With ωB97M-V//ωB97X-D3(BJ), we obtain for gaseous GaMe(OtBu) (name: (tert-butoxo)(methyl)gallium) a root-mean-square radius of the extra electron's orbital in the relaxed anion of 2.1 Å.
With RPBE//rev-vdW-DF2, we obtain for the reaction Al(N(CH3)2)2(iPr-amd)* → Al(N(CH3)2)2* + iPr-amd* on Al/Ni-terminated NiAl(110) (iPr-amd: N,N'-diisopropylacetamidinate) (remark: the barrier may be too low, as DFT didn't follow the whole path) an energy of the transition state relative to the gas-phase reactant of 1.47 eV.
Calculations on a vacancy of P in zinc-blende InP in F-43m (charge +2, spin 1/2, about C3v symmetry, nucleus: In with 3 P at 2.51 Å, with the most spin, mean of 3 alike) with r2SCAN on HSE06 geometries (remark: this charge is never the stable one) yield a net spin on the atom (in its Voronoi cell) of 0.163 electrons.
With PBEsol, we obtain for the silver impurity atom on the (111) facet of Ni in #225 (unreconstructed stepped (332) surface, 11.3 Å wide terraces, close-packed B steps with triangular microfacets, decorated with one Ag adatom every 7.3 Å along the edge) a magnetic moment of Ag of 0.0 μB.
Calculations on a substrate-free Hf0.5Zr0.5O2 film with a thickness of 6 cation layers, cut parallel to the (010) plane of the polar Pca21 crystal (2 HCl adsorbed for every 27 Å² of each face, alternately stacked Hf and Zr planes, polar direction parallel to c) with LDA on r2SCAN+rVV10 geometries (remark: not checked against measurements) yield a surface energy (mean of both faces, relative to the crystal and free HCl at 0 K) of -0.56 J/m2, an energy relative to the bulk monoclinic (P21/c) phase and free HCl at 0 K of -112.1 meV per cation, an energy of the crystal that it was cut from relative to the bulk monoclinic (P21/c) phase of 43.3 meV per cation and an energy change from the bare film (per HCl taken up, negative if favorable) of -2.144 eV.
With r2SCAN, we obtain for Ca solute atom at an Ru lattice site near the I2 SF on (0001) of Ru in #194 (remark: not checked against measurements; the reference site may not be converged) a segregation energy (on the site nearest the fault plane, negative if bound) of -1.014 eV.
With r2SCAN, we obtain for RhSi in P213 (remark: not checked against measurements) a bulk ballistic conductance per area at 300 K (along [10-1]) of 0.0981 ×10¹⁵ S/m².
Calculations on Ru_Ga in GaSb with r2SCAN+rVV10 with HSE06 band edges (remark: an unsure finite-size correction) yield a zero phonon line (electron capture at charge +1) of 0.61 eV.
Calculations on the Si_Ga–Zn_Ga pair in InGaZnO4 in #10 (Ga/Zn row ordering, q = 0, point group C1) with PBEsol at r2SCAN's lattice yield a mean distance from Si to 4 O neighbours (for the defect's Si) of 1.674 Å.
Calculations on bis(tert-butylimido)bis(dimethylamido)molybdenum adsorbed on a full inhibitor layer of acetic acid (bound by AcOH + NH2* → C2H3O2* + NH3; 4.3 per nm²) on a-Si3N4 with an areal density of 4.3 per nm² for NH2 and 4.3 per nm² for NH (1.16 nm² periodic slab, gas held at 10 Pa) with transition-state theory on rev-vdW-DF2//r2SCAN+rVV10 (remark: not checked against measurements; crowded by its periodic images; one patch of a glass that a learned potential made; the slab has a lower form; with estimated vibrations) yield a log10 of the equilibrium fractional coverage by the intact molecule, ignoring reactions (250 °C) of -8.9.
With HSE06 ΔSCF on r2SCAN geometries, we obtain for an In atom (with a share of the trapped electrons; neighbours O at 2.20, 2.23 and 2.25 Å; nearest metal Zn at 2.72 Å; 1.54 Å from the defect) at an O vacancy (charge 0; the missing O was bonded to 3 In and 1 Zn; nearest metals In at 1.5 Å, Zn at 1.8 Å, In at 2.3 Å, In at 2.9 Å and Zn at 3.3 Å) in amorphous 5:1:6 indium-gallium-zinc oxide (remark: not checked against measurements; a learned potential made the glass) a core-level In 3d binding-energy shift (relative to its element's mean in the defect-free film) of -0.06 eV.
With r2SCAN, we obtain for an O atom (bonded to 1 In and 2 Ga; 2.22 Å from the defect) at interstitial H (charge -1; as a hydroxyl; nearest metals Ga at 2.7 Å, In at 2.7 Å, In at 2.8 Å, In at 2.9 Å and In at 3.1 Å) in amorphous 2:2:1 indium-gallium-zinc oxide (remark: not checked against measurements; a learned potential made the glass; metals trap two of the electrons, and in HSE06 such forms are almost never as stable as charge +1; without the cell's charged background, about 0.2 eV higher per unit of positive charge; with the core hole its sign may differ) an initial-state O 1s binding-energy shift (relative to its element's mean in the defect-free film) of 0.07 eV and an initial-state O 1s binding-energy shift (relative to the same atom without the defect) of -0.14 eV.
With transition-state theory on rev-vdW-DF2//r2SCAN+rVV10, we obtain for bis(ethylcyclopentadienyl)ruthenium adsorbed on a full inhibitor layer of iodoethane (bound by EtI → C2H5* + I*; 2.7 per nm²), less one molecule per cell, on clean Cu(111) surface (A = 1.48 nm² per cell) (remark: not checked against measurements; with estimated vibrations) a Arrhenius activation energy of molecular desorption (250 °C) of 0.82 eV, a log10 of the rate constant of molecular desorption in s⁻¹ (150 °C) of 8.5, a log10 of the rate constant of molecular desorption in s⁻¹ (250 °C) of 10.4 and a log10 of the rate constant of molecular desorption in s⁻¹ (350 °C) of 11.6.
Calculations on the reaction SiBr2Cl2* → SiBr2Cl* + Cl* on Si-terminated tetragonal WSi2(112) with harmonic transition-state theory on RPBE//rev-vdW-DF2 (remark: a lower path, on which other bonds change too, may exist; the reactant is unbound in this method, so this means little) yield a log10 of the forward rate constant in s⁻¹ (200 °C) of 5.1, a log10 of the forward rate constant in s⁻¹ (300 °C) of 6.6 and a log10 of the forward rate constant in s⁻¹ (400 °C) of 7.6.
Calculations on electron-impact dissociative attachment of OsCl4 gas forming OsCl3 and Cl⁻ with ωB97M-V//ωB97X-D3(BJ) (remark: not checked against measurements; a ground state's spin is unsure) yield a thermochemical threshold energy at 0 K of -0.90 eV.
With B3LYP-D4/C-PCM, we obtain for aqueous Si(OSiH3)2F-OSiH3 (before any attack on the bond shown by the dash) a Si-O distance (bond to the leaving group) of 1.605 Å.